Simulation summary

Compound; Space group; Case; Method; Remark; Defect formation energy [eV]
CuLaMg₄; P6̄2m; neutral vacant Mg site (Va_Mg) (next to 2 Cu, 2 La and 8 Mg), 54-atom supercell, elemental reference states; MACE-MPA-0 (machine-learned potential); -; 1.0
SnGe2Si4; Imm2; neutral Sn vacancy (next to 4 Si), 28-atom cell, from the pure elements; PBEsol; doubtful: a label or description may not fit the structure that was computed; 1.8
Ti₂WHfO₈; Cmmm; neutral Hf on the Ti site (Hf_Ti), 24-atom supercell, elemental reference states; HSE06; doubtful: it includes the strain energy of another functional's geometry; -1.0
Hg₂Cd₃Te₅; Cm; neutral vacant Te site (Va_Te) (next to 3 Cd and 1 Hg), 30-atom supercell, elemental reference states; PBEsol; -; 1.9